{"formula": "trigonal PaAlC2", "sg": "P3m1, #156", "xc": "r²SCAN", "density ρ [g/cc]": 7.82, "decomposition energy ΔEd (compound minus competing phases) [meV/atom]": 235, "atomisation energy per atom [eV atom⁻¹]": 6.48}
{"formula": "hexagonal In2Hf7N8", "sg": "P-6m2, #187", "xc": "r²SCAN", "calculated bandgap energy [eV]": 0.00}
{"formula": "Cu2SiO3", "sg": "P63/m", "xc": "r²SCAN", "E_f [eV atom⁻¹]": -1.60}
{"formula": "triclinic RbBa2Sr2BiCu2O8", "sg": "P-1, #2", "xc": "r²SCAN", "E_f [eV atom⁻¹]": -2.02}
{"formula": "rhombohedral BeSe", "sg": "R3m, #160", "xc": "r²SCAN", "modulus of elasticity in shear [GPa]": 56, "modulus of elasticity [GPa]": 137}
{"formula": "orthorhombic FeB2", "sg": "Pnma, #62", "xc": "r²SCAN", "E_f [eV atom⁻¹]": -0.14}
{"formula": "orthorhombic Ni9Al6Si10", "sg": "Imm2, #44", "xc": "PBEsol", "average volume per atom [Å^3/atom]": 13.1}
{"formula": "CaSc8SiS10", "sg": "P-1", "xc": "r²SCAN", "E_f [eV atom⁻¹]": -2.08}
{"formula": "rhombohedral MoIn26P26Cl", "sg": "R3m, #160", "xc": "r²SCAN+rVV10", "average volume per atom [Å^3/atom]": 25.6}
{"formula": "monoclinic SiO2", "sg": "C2/m, #12", "measured": "SiO2 (amorphous): bulk modulus = 36.5 GPa (isothermal)", "xc": "r²SCAN", "bulk modulus [GPa]": 38}
{"formula": "trigonal ZrTaN", "sg": "P3m1, #156", "xc": "r²SCAN", "E_f [eV atom⁻¹]": -1.17}
{"formula": "trigonal Li4Ba3SrP4", "sg": "P-3m1, #164", "case": "(10-13) face", "xc": "r²SCAN", "E_vac − E_VBM [eV]": 2.87}
{"formula": "hexagonal LiNbO2", "sg": "P-6m2, #187", "case": "neutral niobium vacancy", "xc": "r²SCAN", "vacancy-induced change in total magnetic moment [μB]": 1.32}
{"formula": "tetragonal CuGaSi2P4", "sg": "I-42m, #121", "xc": "HSE06", "calculated bandgap energy [eV]": 1.22}
{"formula": "monoclinic Mg2Zn22S23", "sg": "Pm, #6", "xc": "r²SCAN", "modulus of elasticity in shear [GPa]": 33, "modulus of elasticity [GPa]": 86}
{"formula": "Mn2Si", "sg": "P4/nmm", "case": "(110) surface, slab: large", "xc": "r²SCAN", "r²SCAN adsorption energy of H [eV]": -0.66, "r²SCAN adsorption energy of Cl [eV]": -1.76, "r2SCAN-calculated ΔΔE_ads(H − Cl) [eV]": 1.10}